Simulation summary

tetragonal Cs2SiCl2F4 (space group I4/mmm), biaxially strained by +1% in the (110) plane by PET-MAD-S 1.6 (machine-learned potential) => E(ε) − E(0) 0.109 meV per atom, average in-plane normal stress (+ tensile, − compressive) 0.113 GPa
tetragonal Fe2RhCo (space group P4/mmm), +1.12% shear, axes [100] and [001] by PET-OMat-S (machine-learned potential) => E(ε) − E(0) 0.515 meV per atom, shear stress 1.182 GPa
A15 Cr3Ir, uniaxially strained by +1.6% along [110], zero transverse strain by r2SCAN (remark: doubtful) => E(ε) − E(0) 4.210 meV per atom
magnesite (magnesium carbonate) (space group R-3c), biaxially strained by +3% in the (0001) plane by PET-MAD-S 1.6 (machine-learned potential) => E(ε) − E(0) 14.10 meV per atom, average in-plane normal stress (+ tensile, − compressive) 7.767 GPa
NbW2 (space group I4/mmm), -0.8% biaxial strain in the (001) plane by PET-MAD-S 1.6 (machine-learned potential) => E(ε) − E(0) 2.291 meV per atom, average in-plane normal stress (+ tensile, − compressive) -2.787 GPa
tellurium-I, +1% [1-100] uniaxial strain by PBE+D3(BJ) => E(ε) − E(0) 0.303 meV per atom, uniaxial stress (tension positive) 0.298 GPa
monoclinic Ti4NbN5 (space group C2/m), biaxially strained by +1% in the (010) plane by GFN1-xTB (tight binding) => E(ε) − E(0) 2.653 meV per atom, average in-plane normal stress (+ tensile, − compressive) 4.258 GPa
Ti2TaNb2N5 (space group C2/m), +2% biaxial strain in the (010) plane by SevenNet-l3i5 (machine-learned potential) => E(ε) − E(0) 10.30 meV per atom, average in-plane normal stress (+ tensile, − compressive) 8.098 GPa
orthorhombic Ag2InGaTe4 (space group Fmm2), +3.6% [010] uniaxial strain by LDA => E(ε) − E(0) 5.111 meV per atom, uniaxial stress (tension positive) 1.488 GPa
cadmium telluride, -4.5% [111] uniaxial strain by Stillinger-Weber (force field) => E(ε) − E(0) 9.671 meV per atom, uniaxial stress (tension positive) -1.959 GPa
hexagonal LiBaAs (space group P-6m2), biaxially strained by +2.4% in the (0001) plane by PBEsol => E(ε) − E(0) 8.537 meV per atom, average in-plane normal stress (+ tensile, − compressive) 2.106 GPa
Hg2Mg3S4Se (space group R3m), -2% biaxial strain in the (0001) plane by PBEsol => E(ε) − E(0) 5.429 meV per atom, average in-plane normal stress (+ tensile, − compressive) -1.760 GPa
orthorhombic In3Sn (space group Cmmm), biaxially strained by -1.5% in the (010) plane by PET-OMAD-S (machine-learned potential) (remark: doubtful: it relaxed to a cell whose proportions differ from the given one's by over 8%) => E(ε) − E(0) 0.327 meV per atom, average in-plane normal stress (+ tensile, − compressive) -0.151 GPa
tetragonal ordered AlP0.6As0.4 (space group I-4m2), biaxially strained by -2.25% in the (110) plane by AM05 => E(ε) − E(0) 8.492 meV per atom, average in-plane normal stress (+ tensile, − compressive) -2.870 GPa
rhombohedral CdPbSSe (space group R3m), biaxially strained by +1% in the (10-10) plane by PBEsol => E(ε) − E(0) 1.168 meV per atom, average in-plane normal stress (+ tensile, − compressive) 0.892 GPa
tetragonal Ca4Bi2O (space group I4/mmm), +1.5% [001] uniaxial strain by PBE+D3(BJ) => E(ε) − E(0) 1.406 meV per atom, uniaxial stress (tension positive) 1.118 GPa
orthorhombic In4PAs2Sb (space group Pmm2), +2.4% biaxial strain in (001), no Poisson relaxation by PBEsol => E(ε) − E(0) 11.61 meV per atom, average in-plane normal stress (+ tensile, − compressive) 2.552 GPa
tetragonal SrAgSF (space group P4/nmm), -1.2% [001] uniaxial strain by PET-OMAD-S (machine-learned potential) => E(ε) − E(0) 0.378 meV per atom, uniaxial stress (tension positive) -0.568 GPa
monoclinic CdMnTe2 (space group Cm), +1.5% shear, axes [100] and [010] by SevenNet-0+D3(BJ) (machine-learned potential) => E(ε) − E(0) 0.095 meV per atom, shear stress 0.075 GPa
orthorhombic Fe3Co5 (space group Pmm2), biaxially strained by -1.6% in the (010) plane by MEAM (force field) => E(ε) − E(0) 6.690 meV per atom, average in-plane normal stress (+ tensile, − compressive) -6.132 GPa
rhombohedral ordered AlAs0.5Sb0.5 (space group R3m), biaxially strained by +2.4% in the (10-10) plane by revPBE+D3(BJ) => E(ε) − E(0) 11.57 meV per atom, average in-plane normal stress (+ tensile, − compressive) 2.984 GPa
monoclinic ZrO2 (space group P21/c), -1.6% biaxial strain in the (010) plane by rigid-ion Morse (force field) => E(ε) − E(0) 5.027 meV per atom, average in-plane normal stress (+ tensile, − compressive) -4.577 GPa
rhombohedral NbTi3C4 (space group R-3m), biaxially strained by -1% in the (0001) plane by GFN1-xTB (tight binding) => E(ε) − E(0) 2.685 meV per atom, average in-plane normal stress (+ tensile, − compressive) -4.961 GPa
orthorhombic NaSi2N3 (space group Cmc21), +1.12% shear, axes [100] and [001] by PET-OMAD-S (machine-learned potential) => E(ε) − E(0) 0.334 meV per atom, shear stress 0.919 GPa